Q: What does LAK on r2SCAN geometries give for an In atom (bonded to 4 O; to 5 O without the defect; 2.46 Å from the defect) at an O vacancy holding one H (charge +1; as H on metal; the missing O was bonded to 2 In and 1 Ga; nearest metals Ga at 1.9 Å, In at 2.1 Å, In at 2.5 Å, Ga at 3.3 Å and In at 3.7 Å) in a-InGaZnO4 at a low density of 4.75 g/cm³ (remark: such values missed their lab check, which had only other elements; a learned potential made the glass)?
A: The C_Q(¹¹⁵In) is -189 MHz.